DFT results

When Zr at the Σ5 (210)[001] symmetric tilt grain boundary in bcc Mo (most stable site, one solute atom per 0.89 nm²) is calculated with DFT-r2SCAN, the minimum Zr-Mo distance from the solute is 2.81 Å, the Bader charge of solute Zr is 1.32 e and the atomic volume of the Zr solute (Voronoi) is 19.2 Å3.